DFT results

Crystal	Symmetry	System	Functional	Remark	Result
orthorhombic Ba<sub>2</sub>BiVO<sub>6</sub>	No. 36	-	r2SCAN meta-GGA	without LO-TO splitting	maximum zone-center phonon frequency (no LO-TO splitting) 842 cm⁻¹
tetragonal NaMgSb	No. 129	conduction-band electrons	r2SCAN + SOC	-	Seebeck coefficient (1e+18 cm⁻³ doping, 900 K) -655 μV K⁻¹; Seebeck coefficient (1e+19 cm⁻³ doping, 900 K) -458 μV K⁻¹; Seebeck coefficient (1e+20 cm⁻³ doping, 900 K) -266 μV K⁻¹; Seebeck coefficient (1e+21 cm⁻³ doping, 900 K) -105 μV K⁻¹
trigonal Ba<sub>3</sub>MnRu<sub>2</sub>O<sub>9</sub>	No. 164	at a temperature of 300 K	r2SCAN+U	-	cubic anharmonic force as a percentage of the harmonic force at classical thermal displacements 17; % of heat-carrying phonon scattering from 4ph processes 7; tunnelling contribution as a percentage of thermal conductivity 9
hexagonal cadmium oxide	No. 194	-	r2SCAN meta-GGA	-	1D u<sub>rms</sub>(Cd) at 0 K 0.039 Å; 1D u<sub>rms</sub>(O) at 0 K 0.059 Å
orthorhombic yttrium oxyfluoride	No. 61	-	r2SCAN meta-GGA	-	mean on-site interatomic force constant (IFC) for Y 231 N/m; mean on-site interatomic force constant (IFC) for O 182 N/m; mean on-site interatomic force constant (IFC) for F 102 N/m
LaSiBO<sub>5</sub> stillwellite	No. 144	-	r2SCAN meta-GGA	-	largest longitudinal piezoelectric stress constant 0.37 C m⁻²; maximum longitudinal piezoelectric strain coefficient 3.6 pC/N; largest shear piezoelectric strain coefficient 6.2 pC/N; absolute value of the hydrostatic piezoelectric modulus d<sub>h</sub> 2.0 pC/N; highest longitudinal piezoelectric coefficient g 33.6 mV m/N; max. coupling kt² 0.6 %
tetragonal La<sub>4</sub>YN<sub>5</sub>	No. 79	-	r2SCAN + SOC	The undoped crystal's own electrons and holes change the coefficient by 10 μV/K or more up to 10¹⁹ per cm³ at 600 K and up to 10²⁰ at 900 K, and the second set's often at heavier doping and lower temperature too. Those values, of which some even have their sign reversed, hang on the gap, and on giving electrons and holes the same relaxation time. r2SCAN usually makes a gap too narrow. HSE06 gives these bands a gap of 0.92 eV	undoped Seebeck coefficient α at room temperature (scattering rate ∝ DOS) -763 μV K⁻¹; undoped Seebeck coefficient α at 600 K (scattering rate ∝ DOS) -406 μV K⁻¹; undoped Seebeck coefficient α at 900 K (scattering rate ∝ DOS) -280 μV K⁻¹
perovskite NaSbO3	Pnma	-	r2SCAN meta-GGA	-	root-mean-square displacement of sodium atoms along a at 298 K 0.098 Å; root mean square displacement (RMSD) of Na along the crystallographic b axis at 298 K 0.101 Å; Na c-axis RMS displacement at 298 K 0.093 Å; root-mean-square displacement of antimony atoms along a at 298 K 0.048 Å; root mean square displacement (RMSD) of Sb along the crystallographic b axis at 298 K 0.048 Å; Sb c-axis RMS displacement at 298 K 0.049 Å
hexagonal Ca<sub>6</sub>AlN<sub>5</sub>	No. 193	conduction-band electrons	r2SCAN + SOC	The undoped crystal's own electrons and holes change the coefficient by 10 μV/K or more up to 10¹⁸ per cm³ at 900 K, and the second set's often at heavier doping and lower temperature too. Those values hang on the gap, and on giving electrons and holes the same relaxation time. r2SCAN usually makes a gap too narrow. HSE06 gives these bands a gap of 1.50 eV	maximum PF/τ at room temperature 2.5 ×10¹⁰ W/(m K² s); maximum PF/τ at 600 K 7.1 ×10¹⁰ W/(m K² s); maximum PF/τ at 900 K 13 ×10¹⁰ W/(m K² s)
fluorite CdF2	Fm-3m	electrons	HSE06 + SOC	-	Seebeck coefficient (1e+18 cm⁻³ doping, 300 K) -382 μV K⁻¹; Seebeck coefficient (1e+19 cm⁻³ doping, 300 K) -193 μV K⁻¹; Seebeck coefficient (1e+20 cm⁻³ doping, 300 K) -58 μV K⁻¹
Ba4SrS5	Immm	-	r2SCAN+rVV10	-	shortest Sr–S distance 3.07 Å; shortest Ba–S distance 3.14 Å
monoclinic K<sub>2</sub>Zn<sub>3</sub>(SeO<sub>3</sub>)<sub>4</sub>	No. 15	at a temperature of 300 K	r2SCAN meta-GGA	-	frequency below which phonons contribute 50% of κ<sub>L</sub> 32 cm⁻¹; frequency below which phonons contribute 90% of κ<sub>L</sub> 96 cm⁻¹